First-principles data

Crystal; Space group; System; Functional; Remark; net magnetic moment μ [Bohr magnetons per atom]
FeCo₅Ge₃; #193; -; WC; -; 0.49
Fe4Pt; I4/m; spins up-up-down; PBEsol; -; 0.43
Na3PuO4; Fmmm; +1.2% biaxial strain in the (001) plane; PBEsol; -; 0.38
Ti2Co3Al2; R3m; -; vdW-DF-cx; doubtful; 0.08
Fe₃Co₄Pt₃; #156; -; vdW-DF2; -; 1.60
Mn2AlB2 MAB phase; Cmmm; +2.4% biaxial strain in the (001) plane, other dimensions held; PBEsol; -; 0.18
half-Heusler UPtSn; -; -; HSE06; -; 0.70
MnFe₂CoNi; #42; -1% uniaxial strain parallel to [010]; PBEsol; -; 1.46